AlSbO4(100) surface (I41md); DFT (r2SCAN); ionization energy: 7.95 eV
Na3TlI4 (Cmcm); r2SCAN+rVV10; formation energy: -1.27 eV/atom
Zn2GeS4 (I-4); hybrid DFT (HSE06); theoretical least direct gap: 3.14 eV
Ru: the Ru(0001) surface with 3 C and 1 O added, structure 7bca09; PBEsol; energy from the start: -0.28 eV
La2MgGe2(201) surface (P4/mbm); DFT (r2SCAN); surface energy: 1.02 J/m2
Cu Σ5(310) grain boundary co-doped with B and Ti; DFT (PBE); work of separation: 3.21 J/m²; segregation energy: -1.26 eV per solute; embrittling potency: -0.538 eV per solute; segregation energy of the least bound solute: -1.19 eV
H|Ge1Si1|Cl at +0.2% strain with 15×10¹² holes per cm²; DFT (r2SCAN); Stark shift of the gap: 8 meV
ThIrGe3 (I4mm); r2SCAN+rVV10; formation energy: -0.67 eV/atom
Cs4LiSiO4(110) surface (I-4); DFT (PBE); work function: 1.72 eV
BaZrRh5As2 (P4/mmm); DFT (PBE); volume: 18.7 Å³/atom
La3CuGeS7 (P63); hybrid DFT (HSE06); bulk modulus in HSE06: 64 GPa; shear modulus in HSE06: 34 GPa; Young's modulus in HSE06: 87 GPa
RhIrCu2 (R-3m); DFT (r2SCAN); density: 13.52 g/cm³; energy above competing phases: 45 meV/atom; cohesive energy: 5.06 eV/atom; states at Fermi level: 0.74 per eV per atom
Co2CuGe(0001) surface (P-3m1); RPBE; adsorption energy of C by RPBE: 4.59 eV; adsorption energy of CH3 by RPBE: 1.09 eV; adsorption energy of C less that of CH3 by RPBE: 3.51 eV
V7W3Si6 (P-62m); DFT-LDA; density: 8.69 g/cm³; states at Fermi level: 0.59 per eV per atom
lucabindiite (KAs4O6Cl), (0001) face; HSE06, with the vacuum from r2SCAN+rVV10; ionisation energy by HSE06 at the most stable face: 7.07 eV; electron affinity by HSE06: 2.40 eV
Y2MoN3 (Immm); DFT (r2SCAN); density: 6.44 g/cm³; energy above competing phases: 149 meV/atom; cohesive energy: 6.09 eV/atom; states at Fermi level: 0.42 per eV per atom
2H-AgCoO2; hybrid DFT (HSE06); theoretical band gap: 2.76 eV
Mn4Rh7Ge6 (Im-3m); DFT (r2SCAN); volume: 15.0 Å³/atom
Si: silicon with 2 B and 1 N added, and 2 Si removed, in charge state −1, structure 8953de; PBEsol; energy from the start: -0.39 eV
Sm3Sc3Pd2Au (P-62m); DFT (r2SCAN); volume: 24.0 Å³/atom
β-VO(PO4); G₀W₀@r2SCAN; theoretical band gap by G0W0: 3.72 eV
Mo3Ge4Si2 (Pnma); DFT (r2SCAN); net magnetic moment: 0.00 μB/atom
SrZnF4 (Cmc21); PET-OMat, on slabs that it relaxed and DFT didn't; mean surface energy of the equilibrium shape, from slabs that a learned potential alone relaxed: 0.44 J/m²; share of the equilibrium shape on its main form of face, from slabs that a learned potential alone relaxed: 35 %; flatness of the equilibrium shape, from slabs that a learned potential alone relaxed: 1.18; elongation of the equilibrium shape, from slabs that a learned potential alone relaxed: 1.09; sphericity of the equilibrium shape, from slabs that a learned potential alone relaxed: 0.91
InNbTeO5(TeO3) (Pca21); DFT (r2SCAN); binding energy of a hydrogen-like donor: 37.17 meV; orbital radius of a hydrogen-like donor: 5.4 Å; static permittivity that screens a point charge: 34.3